{"compound": "interstitial H in a-InGaZnO₄ cooled at a rate of 3 K ps⁻¹", "system": "N = 168 atoms, sample 5", "method": "HSE06", "remark": "a learned potential made the glass; not checked against measurements; the RPA puts such levels lower in energy", "charge transition level ε(+1/-1) below the CBM using the lowest-energy site of each charge state (-1 state restricted to the hydride) [eV]": -0.75, "trap depth below EC of the (+1/-1) level, with the energetically preferred site taken for each charge [eV]": -0.65}
{"compound": "an interstitial O2 molecule in amorphous In-Ga oxide (In:Ga = 2:1)", "system": "at a site beside a void where it rests at charge 0 as a triplet O2 molecule, with O bonded to Ga at 2.33 Å, and O bonded to In at 2.41 Å", "method": "HSE06", "remark": "a learned potential made the glass; not checked against measurements, and a related check on crystals missed; one site in one model", "charge-state transition level (0/−) under the CBM [eV]": 1.25}
{"compound": "N-doped amorphous In-Ga-O (one N_O, In:Ga = 1:5)", "system": "at the oxygen site bound to gallium at 1.85 and 1.86 Å and to indium at 2.18 Å before defect formation", "method": "HSE06", "remark": "a learned potential made the glass; not checked against measurements, and a related check on crystals missed; a single hole may be bound too weakly; one site in one model", "charge-state transition level (+/0) under the CBM [eV]": 0.65, "charge-state transition level (0/−) under the CBM [eV]": 0.60, "charge-state transition level (+/0) referenced to the VBM [eV]": 2.15, "charge-state transition level (0/−) referenced to the VBM [eV]": 2.20}
{"compound": "O_i in a-In-Ga-O (In:Ga = 1:2)", "system": "site forming a peroxide in charge state 0, one O bonded to Ga (1.95 Å) and In (2.20 Å), the other to Ga (2.02 Å) and In (2.17 Å)", "method": "HSE06", "remark": "a learned potential made the glass; not checked against measurements, and a related check on crystals missed; a single hole may be bound too weakly; one site in one model", "charge-state transition level (0/−) under the CBM [eV]": 0.72, "charge-state transition level (−/2−) under the CBM [eV]": 1.34, "charge-state transition level (0/−) referenced to the VBM [eV]": 2.16, "charge-state transition level (−/2−) referenced to the VBM [eV]": 1.55}
{"compound": "O at an interstitial site in amorphous In-Ga-Zn oxide (In:Ga:Zn = 1:2:1 at. ratio)", "system": "at a site where it rests at charge 0 as a peroxide ion, with O bonded to Zn at 2.08 Å, Ga at 2.17 Å, In at 2.22 Å, and O bonded to Ga at 2.12 Å, In at 2.18 Å", "method": "r²SCAN", "remark": "a learned potential made the glass; not checked against measurements, and a related check on crystals missed; a single hole may be bound too weakly; one site in one model; a lower form of another sort isn't counted; the holes would rather be in the valence band", "charge-state transition level (−/2−) under the CBM [eV]": 1.45, "charge-state transition level (−/2−) referenced to the VBM [eV]": -0.05}
{"compound": "one N atom replacing one O atom in amorphous In-Ga-Zn oxide (In:Ga:Zn atomic ratio 2:2:1)", "system": "parent site O, CN = 3: Ga (1.89 Å), In (2.08 Å), In (2.09 Å)", "method": "DD-PBE0", "remark": "a learned potential made the glass; not checked against measurements, and a related check on crystals missed; one site in one model", "charge-state transition level (+/−) under the CBM [eV]": 0.99, "charge-state transition level (+/−) referenced to the VBM [eV]": 2.58}
{"compound": "O_i in a-In-Ga-O (In:Ga = 1:1)", "system": "at a site where it rests at charge 0 as a peroxide ion, with O bonded to Ga at 1.92 Å, Ga at 2.08 Å, In at 2.56 Å, and O bonded to Ga at 2.07 Å, In at 2.12 Å", "method": "HSE06 (relaxed in HSE06)", "remark": "a learned potential made the glass; not checked against measurements, and a related check on crystals missed; the RPA puts such levels lower in energy; one site in one model", "charge-state transition level (0/2−) under the CBM [eV]": 0.74}
{"compound": "N on O's site in amorphous In-Ga-Zn oxide (In:Ga:Zn = 1:4:1)", "system": "mean over sites", "method": "HSE06", "remark": "a learned potential made the glass; not checked against measurements, and a related check on crystals missed; the RPA puts such levels lower in energy", "charge-state transition level (+/−) under the CBM [eV]": 1.07}